We ran r²SCAN on SnY$_3$C in #221 and found that its colour parameter L* is 72, its CIE a* is 0.00, its CIELAB b* is 8 and its chroma in the CIE L*a*b* colour space is 8.
We ran r2SCAN+rVV10 on Y$_2$Sb in #139 and found that its colour parameter L* is 65, its CIE a* is 2, its CIELAB b* is -6 and its chroma in the CIE L*a*b* colour space is 7.
When HfCu$_3$S$_4$ in #38 is calculated with r²SCAN, the colour parameter L* is 64, the CIE a* is -4, the CIELAB b* is -4 and the chroma in the CIE L*a*b* colour space is 6.
We ran r2SCAN+rVV10 on TaNbCTe2 in P3m1 and found that its colour parameter L* is 70, its CIE a* is 0.00, its CIELAB b* is -6 and its chroma in the CIE L*a*b* colour space is 6.
We ran r²SCAN on RhPt2Ge4 in R-3m and found that its colour parameter L* is 75, its CIE a* is 3, its CIELAB b* is -3 and its chroma in the CIE L*a*b* colour space is 4.
When Cr$_2$ThB$_6$ in #71 is calculated with r²SCAN, the colour parameter L* is 78, the CIE a* is 0.00, the CIELAB b* is 5 and the chroma in the CIE L*a*b* colour space is 5.
We ran r²SCAN on GaPtScSi in #36 and found that its colour parameter L* is 77, its CIE a* is 1, its CIELAB b* is 1 and its chroma in the CIE L*a*b* colour space is 1.
We ran r²SCAN on Sr$_{2}$MgOsO$_{6}$ in I4/m and found that its colour parameter L* is 50, its CIE a* is 0.00, its CIELAB b* is -13 and its chroma in the CIE L*a*b* colour space is 13.
We ran r²SCAN on CaY2CuAu2In3 in Amm2 and found that its colour parameter L* is 80, its CIE a* is 5, its CIELAB b* is 9 and its chroma in the CIE L*a*b* colour space is 10.
We ran r²SCAN on GaY$_4$SeS$_2$ in #10 and found that its colour parameter L* is 67, its CIE a* is 3, its CIELAB b* is 6 and its chroma in the CIE L*a*b* colour space is 7.
We ran r²SCAN on Ca5Pt2Sb in I4/mcm and found that its colour parameter L* is 65, its CIE a* is 3, its CIELAB b* is -4 and its chroma in the CIE L*a*b* colour space is 5.
When Hf$_3$N$_2$ in #164 is calculated with r²SCAN, the colour parameter L* is 77, the CIE a* is -5, the CIELAB b* is -5 and the chroma in the CIE L*a*b* colour space is 7.
We ran r²SCAN on La3Pt2Ga9 in Immm and found that its colour parameter L* is 81, its CIE a* is -1, its CIELAB b* is 4 and its chroma in the CIE L*a*b* colour space is 4.
We ran r²SCAN on AgMgLaCa in #99 and found that its colour parameter L* is 79, its CIE a* is 1, its CIELAB b* is 3 and its chroma in the CIE L*a*b* colour space is 3.
When PtMn$_2$MoN in #123 is calculated with r²SCAN, the colour parameter L* is 77, the CIE a* is -1, the CIELAB b* is 8 and the chroma in the CIE L*a*b* colour space is 8.
We ran r²SCAN on Zn7Ga in Fm-3m and found that its colour parameter L* is 96, its CIE a* is -2, its CIELAB b* is 11 and its chroma in the CIE L*a*b* colour space is 11.